DFT results

PW6B95-D3(BJ)//ωB97X-D3(BJ) predicts that the product complex in the In(SiCl3)F2 + SiCl3F silylation channel of the gas-phase InF3 + Si2Cl6 reaction (singlet) (remark: not checked against measurements) has an enthalpy at 298 K relative to the separated reactants of -182.0 kJ/mol.
r²SCAN+rVV10 predicts that Fe5 cluster on Pt(111) (lowest flat-lying form) (remark: includes a change of the slab's own moment) has a shortest Fe-Fe distance within the cluster of 2.51 Å, a shortest distance to a surface Pt atom of 2.43 Å, a net Bader charge on the cluster of 2.70 e, a net Hirshfeld spin moment on the cluster of 17.8 μB and an adhesion energy against the free cluster frozen in this shape (positive if bound) of 15.65 eV.
r²SCAN+rVV10 gives the reaction Ti-O + NH3 → Ti-NH2 + H-O of one molecule with one Ti-O bond in a-SrTiO3 (at one 1.98 Å bond picked for a low transition state and for a low product, with the attacked Ti bonded to 5 O, and the leaving O to 3 Ti and 1 Sr at angles of 96°, 107° and 156° to the bond, at the transition state) (remark: a learned potential made the glass; other bonds change too; the attacked bond doesn't fully break) an imaginary wavenumber with the rest of the glass held still of 764 cm-1, a distance from the attacked Ti to the leaving O of 2.09 Å, a distance from the attacked Ti to the molecule's N of 2.49 Å, a distance from the molecule's N to the transferred H of 1.28 Å and a distance from the leaving O to the transferred H of 1.21 Å.
PBEsol ΔSCF on HSE06 geometries predicts that an O atom (bonded to 1 H at 1.02 Å and 1 Si at 1.58 Å with an angle of 109°; bonded to the added H; 1.3 Å into the amorphous SiO2 from the interface at the C face (000-1) of 4H-SiC) at interstitial H (charge -1; 0.5 Å into the amorphous SiO2 from the interface at the C face (000-1) of 4H-SiC) in a stack of SiO2/4H-SiC structure (polar faces) after nitridation (remark: atoms' shifts narrowly missed their lab check; one small model of the interface; its carriers may lie in a trap of the stack's own; the H stays a proton, with its electrons on the stack's own atoms) has a core-level O 1s binding-energy shift (relative to the same atom without the defect) of -2.02 eV, an initial-state part of the O 1s shift (relative to the same atom without the defect) of -2.32 eV and a final-state (screening) part of the O 1s shift (relative to the same atom without the defect) of 0.30 eV.
B3LYP-D4/C-PCM predicts that the 2nd TS for Ta-O cleavage with HF2⁻(aq) as the etching species and the TaO(OH)2-OTaO(OH)2 cluster standing in for Ta2O5 (3 further explicit waters, etchant at 1 mol/L, a path on which the metal first binds the new group; at this point: H transfer) has a Ta-O distance (bond to the leaving group) of 2.030 Å and a magnitude of the imaginary frequency of 254 cm-1.
r²SCAN+rVV10 predicts that h-BN-like AlN with 8.33% Y substitution on the cation sublattice, layers constrained to be planar (clamped to the wurtzite phase's (0001) plane at +1% biaxial strain, one quasi-random Al44Y4N48 cell) (remark: the same calculation in HSE06 missed its lab check) has a theoretical band gap (counting any defect levels) of 3.10 eV.
HSE06-D3(BJ)//r²SCAN+rVV10 predicts that the reaction O-H* + Co(EtCp)2 → O-Co(EtCp)* + EtCpH (first ligand exchange) on α-cristobalite SiO2(101) with 4.9 single silanols per nm² (1.63 nm² cell) (remark: not checked against measurements; its electronic state is in doubt) has a reaction energy (from the separated reactants to the separated products) of 0.12 eV, a reaction energy (from the separated reactants to the separated products, at the best site found) of -0.20 eV and a desorption energy of the gaseous product of 0.31 eV.
DFT (r2SCAN) predicts that CoAl in Pm-3m (in shear on (110) along [001], other stresses relaxed) (remark: run without spin, though a magnetic state lies lower at the highest stress) has a true shear stress (at 1.4% shear strain) of 2.31 GPa, a true shear stress (at 3.5% shear strain) of 5.72 GPa, a true shear stress (at 7% shear strain) of 11.1 GPa, a true shear stress (at 10.5% shear strain) of 15.8 GPa, a true shear stress (at 14% shear strain) of 19.7 GPa and a true shear stress (at 17.5% shear strain) of 22.6 GPa.
r²SCAN+rVV10 predicts that the reaction W-O + HBr → W-Br + H-O of one molecule with one W-O bond in a-WO3 (at one 1.91 Å bond picked as typical, with the attacked W bonded to 5 O, and the leaving O to 2 W at an angle of 108° to the bond, with the molecule beside it, before it reacts) (remark: a learned potential made the glass; its cells are open ones, with large voids) has a distance from the attacked W to the leaving O of 1.91 Å, a distance from the attacked W to the molecule's Br of 3.22 Å, a distance from the molecule's Br to the transferred H of 1.49 Å and a distance from the leaving O to the transferred H of 3.87 Å.
r²SCAN+rVV10 gives a Pca2_1 ZrO2 (111) slab in vacuum (5 cation layers) (polar axis c, with 1 HF taken up on each face per 46 Å² cell) (remark: not checked against measurements; it may have no barrier to the lower form; only metastable) a change from the bulk in the spacing between cation layers 1 and 2 (counted from the polarization's positive face) of -1.5 % and a change from the bulk in the spacing between cation layers 4 and 5 (counted from the polarization's positive face) of 0.2 %.
DFT (r2SCAN) gives a Zn atom (bonded to 4 O; 3.90 Å from the defect) at an O vacancy holding one H (charge -1; as H on metal; the missing O was bonded to 1 In, 1 Ga and 1 Zn; nearest metals In at 1.8 Å, Zn at 2.1 Å, Ga at 2.3 Å, In at 3.2 Å and In at 3.3 Å) in amorphous 2:3:1 indium-gallium-zinc oxide (remark: such values missed their lab check; a learned potential made the glass; it may ionize in a larger cell; metals trap two of the electrons, and in HSE06 such forms are almost never as stable as charge +1; includes a lasting rearrangement of the glass; the sign means little, as η is near 1) a quadrupole coupling C_Q of ⁶⁷Zn of -19.0 MHz and a field-gradient asymmetry η of 0.90.
DFT (r2SCAN) predicts that a Zn atom (bonded to 4 O; 3.55 Å from the defect) at an O vacancy with one H 4.1 Å away (charge -1; as H on metal; the missing O was bonded to 2 Ga and 1 Zn; the metals nearest to the vacant site are In at 2.0 Å, In at 2.1 Å, In at 2.4 Å, Ga at 2.8 Å and Ga at 3.5 Å) in amorphous InGaZnO4 (remark: such values missed their lab check; a learned potential made the glass; it may ionize in a larger cell; metals trap two of the electrons, and in HSE06 such forms are almost never as stable as charge +1) has a quadrupole coupling C_Q of ⁶⁷Zn of 24.6 MHz and a field-gradient asymmetry η of 0.77.
rev-vdW-DF2 gives an ordered monolayer of the aminosilane C8H21NSi (O-H* + R-SiMe2(NMe2) → O-SiMe2R* + HNMe2, R = butyl) on Si(111), with one OH on each top Si atom (2.61 molecules per nm², 1 per cell) (remark: not checked against measurements) a reaction energy per molecule (from the uncoated surface and the gas, negative if favourable) of -1.03 eV and a reaction energy per area (from the uncoated surface and the gas, negative if favourable) of -2.7 eV/nm².
PBEsol ΔSCF on HSE06 geometries predicts that a Hf atom (bonded to 6 O at 2.05 to 2.25 Å; 2.2 Å from the defect's centre; 4.1 Å into the monoclinic HfO2 from the interface) at an O vacancy (charge +1; spin moment 1 μB; 5.9 Å into the monoclinic HfO2 from the interface) in a stack of monoclinic HfO2(001) slab supported on non-crystalline SiO2 (remark: atoms' shifts narrowly missed their lab check; one small model of the interface; the mean of any spin-split line; includes a move of the unpaired electrons, which photoemission may not show; the frozen core made Hf's shifts 21% too large in test molecules) has a core-level Hf 4f binding-energy shift (relative to the same atom without the defect) of -0.16 eV.
optB86b-vdW on r²SCAN geometries gives Cd diffusing by the vacancy mechanism in Ta2AlC in P63/mmc (on Al's site, paired with a vacancy of Al) (remark: the same calculation in r2SCAN missed its lab check; diffusion in real samples may be far faster) an activation energy of diffusion with equilibrium vacancies (against bulk Al) of 3.62 eV.
DFT (r2SCAN) gives an O atom (bonded to 3 In and 1 Zn; 3.61 Å from the defect) at an O vacancy holding two H (charge 0; as two H on metals; the missing O was bonded to 1 In and 3 Zn; nearest metals In at 2.0 Å, Zn at 2.1 Å, Zn at 2.1 Å, Zn at 2.3 Å and In at 3.3 Å) in amorphous oxide of In and Zn in the atomic ratio 1:3 (remark: not checked against measurements; a learned potential made the glass; with the core hole its sign may differ) an initial-state O 1s binding-energy shift (relative to its element's mean in the defect-free film) of -0.25 eV and an initial-state O 1s binding-energy shift (relative to the same atom without the defect) of 0.11 eV.
DFT (r2SCAN) predicts that Sb substituting for Y (SbY) in cubic Y2O3 (on the Y site with 6 O neighbours at a mean 2.28 Å, net spin 0 μB at charge 0 and 1 μB at charge -1, in a metastable form at charge -1) (remark: one charge is never the lowest (negative U); the host also self-traps holes; from an extrapolated curve; such barriers missed their lab check, and real ones can be far lower) has a Marcus capture barrier (hole capture at charge -1) of 0.84 eV.
hybrid DFT (HSE06) gives Y substituting for Hf at the (110) twin boundary in monoclinic HfO2 (charge -1, one solute atom per 1.15 nm²) (remark: not checked against measurements; no finite-size charge correction) a segregation energy from a substitutional site in bulk HfO2 (negative if bound) (most stable site) of -0.45 eV.
r²SCAN-D4//ωB97X-D3(BJ) predicts that the gas-phase ligand exchange TaH2I3 + BH3 → TaH3I2 + BH2I (remark: not checked against measurements) has a reaction enthalpy at 298 K of 83.0 kJ/mol.
harmonic transition-state theory on RPBE//rev-vdW-DF2 predicts that the reaction Si2H6* → 2 SiH3* on Si-terminated Mo3Si(110) precovered with 3.7 N(CH3)2 per nm² (1.35 nm² cell) (remark: the layer rearranges into a higher form than its reference, and a lower one may exist; an adsorbate has partly split; an adsorbed state may be short-lived; the search may have missed a lower arrangement of the layer) has a log10 of the forward rate constant in s⁻¹ (200 °C) of 5.6, a log10 of the forward rate constant in s⁻¹ (300 °C) of 7.0 and a log10 of the forward rate constant in s⁻¹ (400 °C) of 7.9.
HSE06 on r²SCAN geometries gives an In atom (bonded to 6 O at 2.13 to 2.23 Å) in amorphous 10:1:1 indium-gallium-zinc oxide (defect-free, quenched sample 6) (remark: such values missed their lab check, which had only other elements; a learned potential made the glass; the sign means little, as η is near 1) a quadrupole coupling C_Q of ¹¹⁵In of 98 MHz.
DFT (r2SCAN) predicts that an In atom (bonded to 6 O at 2.08 to 2.32 Å) in amorphous oxide of In and Zn in the atomic ratio 2:1 (defect-free, quenched sample 5) (remark: such values missed their lab check, which had only other elements; a learned potential made the glass) has a quadrupole coupling C_Q of ¹¹⁵In of -200 MHz and a field-gradient asymmetry η of 0.22.
hybrid DFT (HSE06) predicts that wurtzite GaN co-doped with Be (25% of cation sites) and Zr (25% of cation sites) (stress-free, one quasi-random Ga24Be12Zr12N48 cell) (remark: not checked against measurements) has a static permittivity perpendicular to c (at fixed strain) of 12.88 and a static permittivity along c (at fixed strain) of 19.21.
PBE0-D3(BJ)/SMD//B3LYP-D4 with no outer waters predicts that the aqueous conversion of [Ce(C5H7O2)2(H2O)4]⁺ (square antiprismatic, doublet, ligand bound by 4 carbonyl O) to [Ce(C5H7O2)2(H2O)5]⁺ (capped square antiprismatic, doublet, ligand bound by 4 carbonyl O) (balanced by liquid water; ligand, in any protonation state: acetylacetonate) (remark: not checked against measurements) has a standard Gibbs energy change at 25 °C of 7.6 kJ/mol.